Computed values

| crystal | space group | case | method | surface energy [J/m²] |
|---|---|---|---|---|
| CrB-type ZrAl | Cmcm | (001) surface | r2SCAN meta-GGA | 1.82 |
| (001) PrCo2Ge2 surface | I4/mmm | - | r2SCAN meta-GGA | 1.35 |